When SiC (space group Imm2) is calculated with GLLB-SC, the calculated band gap is 1.17 eV. As measured, SiC (3C) has a band gap of 2.3 eV (indirect; same value listed for 0 K and room temperature).